r²SCAN+rVV10 run on α-cristobalite SiO2(101) with 4.9 single Si-OH groups per nm², reaction O-AlMeCl* + NH3 → O-AlCl(NH2)* + CH4 (co-reactant's ligand exchange; following O-H* + AlMe2Cl → O-AlMeCl* + CH4; the grafted Al is bonded to one O and one OH of the surface), 1.63 nm² cell (remark: the saddle covers only part of the step) finished: TS distance between the Al and N atoms that become bonded = 1.92 Å, TS distance between the H and O atoms that become bonded = 1.74 Å, TS distance between the H and C atoms that become bonded = 1.26 Å, R(N-H) in the transition-state geometry, bond broken = 1.05 Å, R(O-H) in the transition-state geometry, bond broken = 1.42 Å, R(Al-C) in the transition-state geometry, bond broken = 2.06 Å